crystal  space group  system  method  remark  result
alpha-quartz SiO2  P3221  Bi on Si's site  DD-RSH-CAM  -  distance from the Bi atom to its nearest neighbour, O (charge -3) 2.09 Å; displacement of the Bi atom from the lattice site (charge -3) 0.87 Å
clean Ru(0001) surface  -  reaction [C5H14NSi]* + HfCp(OMe)3 → OMe* + [C5H14NSi]Hf(C5H5)(OMe)2* (HfCp(OMe)3 = (cyclopentadienyl)trimethoxohafnium) at a full inhibitor layer of (dimethylamino)trimethylsilane (bound by SiMe3(NMe2) → SiC5H14N* + ½ H2; 1.9 per nm²), cell footprint 1.57 nm²  r2SCAN+rVV10  an unconfirmed saddle  Bader charge of the reacting Ru atom at the transition state 0.17 e; Bader charge of the reacting N atom at the transition state -1.46 e; Bader charge of the reacting Hf atom at the transition state 2.48 e; Bader charge of the reacting O atom at the transition state -1.18 e
glassy Hf2Si2O5N2  -  reaction Hf-O + H2O → Hf-OH + H-O of one molecule with one Hf-O bond, at one 1.89 Å bond picked as typical, with the attacked Hf bonded to 3 O and 2 N, and the leaving O to 1 Si and 1 Hf at an angle of 157° to the bond, at the transition state  r2SCAN+rVV10  a learned potential made the glass; the attacked bond doesn't fully break  Bader charge of the attacked Hf 2.56 e; Bader charge of the leaving O -1.44 e; Bader charge of the molecule's O -1.29 e; Bader charge of the transferred H 0.67 e
trigonal tungsten hemicarbide (W2C)  P-31m, no. 162  Co(W) center, rich conditions defined by equilibrium with the elemental solids or by vacancy formation energies falling to zero, other intermetallic or compound phases disregarded  optB86b-vdW on r2SCAN geometries  not checked against measurements  solution energy (W-rich, Co from bulk Co) 0.68 eV; solution energy (C-rich, Co from bulk Co) 0.61 eV
reduced-density amorphous InGaZnO4 (ρ = 5.24 g cm⁻³)  -  O atom (bonded to 1 In, 1 Ga and 1 Zn at 1.82 to 2.15 Å), pristine structure from quench run 7  LAK on r2SCAN geometries  such values missed their lab check; a learned potential made the glass  quadrupole coupling C_Q of ¹⁷O 5.01 MHz
amorphous In-Ga-Zn oxide (In:Ga:Zn = 1:1:2)  -  Ga atom (bonded to 4 O; 3.79 Å from the defect) at an O vacancy (charge +2; the missing O was bonded to 1 In, 1 Ga and 2 Zn; nearest metals Zn at 2.4 Å, In at 2.5 Å, Zn at 2.7 Å, Zn at 2.9 Å and Ga at 3.0 Å)  LAK on r2SCAN geometries  such values missed their lab check; a learned potential made the glass; includes a lasting rearrangement of the glass  quadrupole coupling C_Q of ⁷¹Ga -10.7 MHz
AlF3/Mo(321) adsorption system  -  -  optB88-vdW//rev-vdW-DF2  the same calculation in rev-vdW-DF2 missed its lab check on binding energies  harmonic free energy of adsorption at 10 Pa (200 °C) -1.42 eV; harmonic free energy of adsorption at 10 Pa (300 °C) -1.17 eV; harmonic free energy of adsorption at 10 Pa (400 °C) -0.93 eV
amorphous HfO2 film surface with an areal OH density of 6.7/nm²  -  reaction Hf(NMe2)4 → HfC8H24N4(H)* (in which the surface's O-H bond parts, with what it took from the surface in brackets; Hf(NMe2)4 = tetrakis(dimethylamido)hafnium) at a full inhibitor layer of pyrrole (bound by pyrrole + OH* → C4H4N* + H2O; 3.3 per nm²), less one molecule per cell,, cell footprint 1.19 nm²  optB88-vdW//r2SCAN+rVV10  not checked against measurements; from a constrained structure, not a true saddle; one patch of a glass that a learned potential made  transition-state energy (relative to the separated reactants) -1.72 eV; shift of the transition-state energy by the inhibitor (inhibited less uninhibited surface, each at its best site) 0.56 eV
GaAs (F-43m) with S replacing 3.7% of the As atoms (8.1×10²⁰ cm⁻³)  -  periodically repeated neutral dopants, lattice constants fixed at the undoped r2SCAN values, no SOC  TASK on r2SCAN geometries  not checked against measurements; the sampled k-points may miss some valleys  Fermi level above the conduction band edge (undoped host with as many electrons in jellium) 0.686 eV
hydroxylated monoclinic ZrO2(-111), with 4.5 bridging OH per nm²  -  bis(ethylcyclopentadienyl)ruthenium adsorbed on a full inhibitor layer of butylphosphonic acid (bound by BuPO3H2 + OH* → PC4H10O3* + H2O; 4.5 per nm²), less one molecule per cell,, 1.33 nm² cell  transition-state theory on rev-vdW-DF2//r2SCAN+rVV10  not checked against measurements; the reference layer relaxed to a lower form; with estimated vibrations  Arrhenius activation energy of molecular desorption (250 °C) 0.78 eV; log10 of the rate constant of molecular desorption in s⁻¹ (150 °C) 8.9; log10 of the rate constant of molecular desorption in s⁻¹ (250 °C) 10.7; log10 of the rate constant of molecular desorption in s⁻¹ (350 °C) 11.9
thermal ALD of RhAl on Al/Rh-terminated RhAl(110) from Rh(CH2CHCH2)(CO)2, then Al(CH3CH(CH2)CH3)3  -  doses: 10 Pa for 2 s then 100 Pa for 10 s, with 5 s purges  a mean-field microkinetic model on optB88-vdW//rev-vdW-DF2 (worse than guessing on published processes)  this model missed its lab check; the model has no sink for the precursor's carbon, so any that stays limits growth; unlimited, CVD-like growth from an endless supply of gas, with solid C favoured; the co-reactant alone keeps depositing its own metal  net Al growth per cycle (300 °C) 56 atoms/nm²; net Rh growth per cycle (300 °C) 52 atoms/nm²
gas-phase ReO(OH) fragmentation yielding ReO and OH  -  -  PBE0-D3(BJ)//ωB97X-D3(BJ)  not checked against measurements; a ground state's spin is unsure; lacks the spin-orbit correction  bond dissociation energy at 0 K 5.03 eV
gas-phase reaction SiMe3(NHSiMe3) + H2O → SiMe3(OH) + SiMe3(NH2)  -  -  PBE0-D3(BJ)  -  magnitude of the transition state's imaginary frequency 714 cm-1; O-H distance in the transition state (breaking bond) 1.352 Å; Si-N distance in the transition state (breaking bond) 1.898 Å; N-H distance in the transition state (forming bond) 1.155 Å; Si-O distance in the transition state (forming bond) 2.104 Å
an adlayer of atomic H on Al/Sc-terminated Al3Sc(111)  -  1.16 nm² cell  rev-vdW-DF2  -  work function (0.9 per nm²) 4.40 eV; mean Bader charge per adsorbate (0.9 per nm²) -0.86 e; work function (3.4 per nm²) 4.31 eV; mean Bader charge per adsorbate (3.4 per nm²) -0.85 e; work function (6.9 per nm²) 4.21 eV; mean Bader charge per adsorbate (6.9 per nm²) -0.83 e
one gold atom on free-standing monolayer 1H-MoSe2 with one molybdenum vacancy  -  -  RPBE on r2SCAN+rVV10 geometries  the same calculation in r2SCAN+rVV10 missed its lab check  binding energy (at its deepest site, against the free atom, positive if bound) 2.59 eV; energy relative to the free atom (at the transition state for passing through) -2.58 eV; energy relative to an adatom on the pristine sheet (at its deepest site) -2.26 eV; energy relative to an adatom on the pristine sheet (at the transition state for passing through) -2.25 eV
HBr-mediated Ga–O bond scission in the Ga2O3 model cluster Ga(OH)2(H2O)-OGa(OH)2(H2O) in water  -  microsolvated by 3 additional H2O, c(preassociated etchant) = 1 mol/L, entering ligand first adds to the metal center  r2SCAN-D4/SMD//B3LYP-D4  this method missed its lab check; the metal has fewer neighbors than in many solids, so may react far more easily than its film; the metal may hold too few waters; ωB97M-V's barriers on metals are below measured ones; forms with a further bridge, which can be much lower, were left out  Gibbs energy barrier at 25 °C (largest rise from the reactants or any minimum reached first) 35.2 kJ/mol; log10 of the Eyring rate per bond in s⁻¹ (25 °C, 1 mol/L of preassociated etchant) 6.6